First-principles data

When ordered Rb0.75K0.25H (space group Pm-3m) is calculated with rev-vdW-DF2, the energy of formation is -0.10 eV/atom.
When ZrGe (space group Cmcm) (-3% biaxial strain in the (001) plane) is calculated with HSE12, the calculated band gap is 0.00 eV. In experiments on unstrained ZrGe (Pnma), the band gap is 0 eV (metallic, no gap).